Calculated properties

HSE06 run on La3Pt2 in R-3, neutral La vacancy (10-fold site), 30-atom cell, La-rich (remark: doubtful: it includes the strain energy of another functional's geometry) finished: defect formation enthalpy ΔH_f = 0.7 eV
MS-PBEl run on Mg₂ScZn in P4mm, neutral antisite Zn on the Mg sublattice (ZnMg) (12-fold site), 32 atoms per supercell, pure elements as reference (remark: doubtful: it includes the strain energy of another functional's geometry) finished: defect formation enthalpy ΔH_f = -0.2 eV